DFT results

Q: What does r2SCAN+rVV10 give for a free-standing (111) film of 5 cation layers cut from monoclinic (P21/c) ZrO2 (with 3 H2O taken up on each face per 49 Å² cell) (remark: not checked against measurements; sensitive to the arrangement of H)?
A: The absolute value of the vacuum-level discontinuity across the film is 0.00 eV and the ionization energy shift with respect to the bare film (referenced to the bulk band edge, average of both faces) is -0.46 eV.

Task: estimate the LDA on r2SCAN+rVV10 geometries result for an antipolar Pbca Hf₀.₅Zr₀.₅O₂ (100) slab in vacuum (6 cation layers) (indices in the a, b, c = 10.0, 5.2, 5.1 Å setting, Hf/Zr alternating plane by plane, after adsorption of 3 H₂O per side per 27 Å² cell) (remark: not checked against measurements; some molecules are loosely bound and turn easily; sensitive to the arrangement of H).
Answer: absolute value of the vacuum-level discontinuity across the film 1.41 eV

Q: What does PBEsol on r2SCAN+rVV10 geometries give for a freestanding HfO₂ membrane with (112) faces and 8 cation layers, derived from the tetragonal P42/nmc polymorph (indexed with a = 3.6 Å, b = 3.6 Å, c = 5.2 Å, coverage of 5 H₂O per 36 Å² on each surface) (remark: not checked against measurements; the film left that phase as it relaxed, and what it became depends on the search; some molecules are loosely bound and turn easily; sensitive to the arrangement of H)?
A: The absolute value of the vacuum-level discontinuity across the film is 0.01 eV.

Q: What does PBEsol on r2SCAN+rVV10 geometries give for an isolated Al₂O₃(001) slab of 6 cation layers built from the θ phase (C2/m) (orientation referred to a 11.8 Å × 2.9 Å × 5.6 Å cell, 2×1 periodic cell, after adsorption of 3 H₂O per 34 Å² on each face) (remark: not checked against measurements; some molecules are loosely bound and turn easily; sensitive to the arrangement of H)?
A: The absolute value of the vacuum-level discontinuity across the film is 0.47 eV.

Task: estimate the PBEsol on r2SCAN+rVV10 geometries result for a free-standing (110) film of 10 cation layers cut from zinc blende (F-43m) AlN (orientation referred to a 4.4 Å × 4.4 Å × 4.4 Å cell, 2×2 periodic cell, after adsorption of 3 HF per 54 Å² on each face) (remark: not checked against measurements; sensitive to the arrangement of H).
Answer: absolute value of the vacuum-level discontinuity across the film 0.00 eV

Q: What does PBEsol on r2SCAN+rVV10 geometries give for a free-standing (100) film of 8 cation layers cut from rock salt (Fm-3m) MgO (2×2 cell, with 2 H2O taken up on each face per 35 Å² cell) (remark: not checked against measurements; sensitive to the arrangement of H)?
A: The absolute value of the vacuum-level discontinuity across the film is 0.01 eV.

Task: estimate the PBEsol on r2SCAN+rVV10 geometries result for a free-standing (001) nanosheet of β-Ga₂O₃ (C2/m) containing 6 layers of cations (orientation referred to a 12.2 Å × 3.0 Å × 5.8 Å cell, 2×1 periodic cell, after adsorption of 5 H₂O per 37 Å² on each face) (remark: not checked against measurements; some molecules are loosely bound and turn easily; sensitive to the arrangement of H).
Answer: absolute value of the vacuum-level discontinuity across the film 0.00 eV

Task: estimate the r2SCAN+rVV10 result for a self-supporting (101)-cut sheet of tetragonal anatase (I41/amd) TiO₂ made up of 4 layers of cations ((2×1) surface cell of 39 Å², 5 H₂O adsorbed per side) (remark: not checked against measurements; some molecules are loosely bound and turn easily; sensitive to the arrangement of H).
Answer: absolute value of the vacuum-level discontinuity across the film 0.02 eV and ionization energy shift with respect to the bare film (referenced to the bulk band edge, average of both faces) -0.79 eV